First-principles data

1. Zr₂Mn₃Si (zirconium manganese silicide) (P6₃/mmc): r2SCAN bulk modulus 87 GPa
2. MoMnGe (molybdenum manganese germanide) (Pnma): r2SCAN volume 15 Å³ per atom
3. AcS₃Sb (P2₁/c): r2SCAN+rVV10 formation energy -1.4 eV per atom
4. Ca₃LaCo₄N₄ (calcium lanthanum cobalt nitride) (P-42m), double counting: fixed, bands: r2scan, kelvin: 600: r2SCAN+DMFT at 600 K with a fixed double counting, paramagnetic paramagnet's gap by DMFT 0.0 eV, paramagnet's largest lasting local moment along one axis by DMFT 0.84 μB, largest instantaneous local moment along one axis by DMFT 1.58 μB
5. InC₂ (indium carbide) (P2₁/m): r2SCAN+rVV10 formation energy 0.1 eV per atom
6. CuS₃Se (P-1): r2SCAN+rVV10 magnetic moment 0.0 μB per atom
7. CdZn₂Te₃ (cadmium zinc telluride) (Cmc2₁): HSE06 volume 31 Å³ per atom
8. Zr2IrSn (P21/c): r2SCAN volume 21 Å³ per atom
9. intermetallic FeGa (Pnma): r2SCAN bulk modulus 125 GPa
10. AlMo₃O₆ (aluminum molybdenum oxide) (P1): r2SCAN largest atomic moment 0.50 μB, magnetisation 0.00 T
11. Y₂Sc₂ZrP₃ (yttrium scandium zirconium phosphide) (P2₁/m): r2SCAN (remark: the magnetic order is undecided) largest atomic moment 0.11 μB, magnetisation 0.03 T, size of the spin polarisation at Fermi level 0.00 %, lead of parallel spins over the best other order 3 meV per magnetic atom
12. NiHfS₃ (nickel hafnium sulfide) (R3c): r2SCAN+rVV10 density 5.94 g/cm³, energy above competing phases 93 meV/atom, cohesive energy 5.36 eV/atom
13. Y2ZnNiSe5 (Cmc21): r2SCAN+rVV10 largest atomic moment 1.38 μB, magnetisation 0.00 T, lead of parallel spins over the best other order -18 meV per magnetic atom
14. Au2SbI (P4/mmm): r2SCAN+rVV10 volume 29 Å³ per atom
15. K₃SiTe₃ (C2/m): HSE06 calculated least direct gap 2.88 eV
16. intermetallic LaNi₈ (R-3m), double counting: fixed, bands: r2scan, kelvin: 600: r2SCAN+DMFT at 600 K with a fixed double counting magnetic ions' share of the states at the poorer edge of the gap by DMFT, taken as 0 if there is no gap or a wide band sets it 0.00 %
17. GeS₆Ti₂Zn (Pmn2₁): r2SCAN+rVV10 formation energy -1.1 eV per atom
18. CoPd2Be3 (P-3m1), double counting: fixed, bands: pbesol, kelvin: 600: PBEsol+DMFT at 600 K with a fixed double counting, paramagnetic paramagnet's gap by DMFT 0.0 eV, mass enhancement by DMFT 1.35, electronic heat capacity coefficient γ by DMFT, per formula unit 4.5 mJ/(mol K²), paramagnet's largest lasting local moment along one axis by DMFT 0.14 μB, largest instantaneous local moment along one axis by DMFT 1.26 μB
19. TiRu₃B₂ (titanium ruthenium boride) (Amm2), spin-restricted: r2SCAN calculated band gap 0.0 eV
20. ZnInGaS₄ (zinc indium gallium sulfide) (I-4), (100) face: r2SCAN+rVV10 ionization energy 6.5 eV
21. Li₂PtO₂ (lithium platinum oxide) (Immm): r2SCAN volume 10 Å³ per atom
22. TiV₂Si (titanium vanadium silicide) (F-43m): r2SCAN magnetic moment 0.0 μB per atom
23. AsTeO4Br (I4/mmm): r2SCAN+rVV10 formation energy -1.0 eV per atom
24. Cu₃Ti₂Os₂O₁₂ (copper titanium osmium oxide) (Pn-3): r2SCAN+U shear modulus 113 GPa, Young's modulus 293 GPa